Calculated properties

Within DFT (r2SCAN), SnMnInTlI<sub>6</sub> (R3, #146) is found to have a volume of 41.0 A^3/atom.